The band of the bend of SiH bonded to three Si (2 modes per cell) at the reacting site after the step Si-H* + HfBr4 → Si-HfBr3* + HBr on Si(100)-(2×1), with one H on each dimer atom (1.2 nm² cell) was studied in rev-vdW-DF2 (remark: not checked against measurements; the product may have lower forms), where its out-of-plane IR intensity per cell equals 0.3 km/mol.